{"formula": "SnWO4", "sg": "Pnna, orthorhombic", "case": "under +2.4% shear between [010] and [001]", "xc": "HSE06 hybrid DFT", "remark": "doubtful: the differences between the cells may be largely numerical noise or rounding", "calculated bandgap energy [eV]": 2.2, "observed": "unstrained SnWO4 (α, Pnna): band gap = 1.7 eV (approximate)"}
{"formula": "Ru4Nb4CN3", "sg": "Amm2, orthorhombic", "xc": "HSE06 hybrid DFT", "calculated bandgap energy [eV]": 0.0}
{"formula": "ordered Cd0.125Hg0.875Te", "sg": "R3m, rhombohedral", "xc": "DFT (PBEsol)", "calculated bandgap energy [eV]": 0.0}
{"formula": "Ti3TaC3", "sg": "Cmcm", "case": "-1.6% biaxial strain in the (010) plane", "xc": "HSEsol+SOC", "calculated bandgap energy [eV]": 0.0}
{"formula": "Sc3BiO", "sg": "Pm-3m", "case": "on the lattice of Sc3InO", "xc": "LAK", "calculated bandgap energy [eV]": 0.0}
{"formula": "CuPdCo2O4", "sg": "P2/m", "xc": "SCAN", "calculated bandgap energy [eV]": 0.0}
{"formula": "RuAgKCl6", "sg": "P312, trigonal", "xc": "HLE17", "remark": "doubtful: the cells may be in different spin or electronic states, so their differences needn't come from the stated change", "calculated bandgap energy [eV]": 0.0}
{"formula": "HgAgRbTe2", "sg": "I-4m2, tetragonal", "xc": "SCAN0", "calculated bandgap energy [eV]": 1.5}
{"formula": "CrMn2Te6", "sg": "C2/m, monoclinic", "case": "constrained to the V2CrTe6 lattice", "xc": "PBEsol+DMFT", "calculated bandgap energy [eV]": 0.0}
{"formula": "LiAgGe2", "sg": "P-6m2", "xc": "HSE06 hybrid DFT", "calculated bandgap energy [eV]": 0.0}
{"formula": "ordered MgS0.25Se0.5Te0.25", "sg": "Fmm2, orthorhombic", "xc": "DFT (PBEsol)", "calculated bandgap energy [eV]": 2.4}
{"formula": "Rb2CrCl2Br2", "sg": "I4/mmm", "case": "spins alternating (101) planes", "xc": "MVS", "calculated bandgap energy [eV]": 0.0}
{"formula": "Ga3Mn4Mg", "sg": "R-3m, rhombohedral", "xc": "DFT (PBEsol)", "calculated bandgap energy [eV]": 0.0}
{"formula": "SnMgAs2O8", "sg": "C2/m, monoclinic", "case": "constrained to the MgSnP2O8 lattice", "xc": "DD-PBE0", "calculated bandgap energy [eV]": 5.0}
{"formula": "Nb2PtLi3", "sg": "Pmm2", "case": "on the lattice of Nb2PtPd3", "xc": "HSE06 hybrid DFT", "calculated bandgap energy [eV]": 0.0}
{"formula": "AlKSiO4", "sg": "I-4, tetragonal", "case": "(001)-plane biaxial strain: -0.5%", "xc": "r2SCAN0", "calculated bandgap energy [eV]": 7.5}
{"formula": "SnC", "sg": "R3m", "xc": "HSE06 hybrid DFT", "calculated bandgap energy [eV]": 1.7}
{"formula": "cesium hexafluorosilicate", "sg": "Fm-3m, cubic", "case": "+2% biaxial (111) strain at constant perpendicular cell length", "xc": "evGW0@PBEsol", "calculated bandgap energy [eV]": 11.3}
{"formula": "L12 FePt3", "sg": "Pm-3m", "case": "-0.8% biaxial strain in the (001) plane", "xc": "PBEsol+DMFT", "remark": "not the ground state", "calculated bandgap energy [eV]": 0.0}
{"formula": "WCo2Si2", "sg": "I4/mmm, tetragonal", "xc": "HSE06 hybrid DFT", "calculated bandgap energy [eV]": 0.0}
{"formula": "lead zirconate", "sg": "R-3, rhombohedral", "xc": "N12-SX", "calculated bandgap energy [eV]": 4.0}
{"formula": "moganite (SiO2)", "sg": "C2/c", "case": "+1.6% biaxial strain in the (010) plane, other dimensions held", "xc": "HSE06 hybrid DFT", "calculated bandgap energy [eV]": 7.7, "observed": "unstrained SiO2 (quartz, P3121): band gap = 9.0 eV (approximate)"}
{"formula": "ordered In0.25Sc0.25Al0.5N", "sg": "P3m1, trigonal", "xc": "GW (G0W0@HSE06)", "calculated bandgap energy [eV]": 3.0}
{"formula": "C12H10Cl2HgN2O4", "sg": "P-1, triclinic", "case": "(001)-plane biaxial strain: -3%", "xc": "SCAN", "calculated bandgap energy [eV]": 2.7}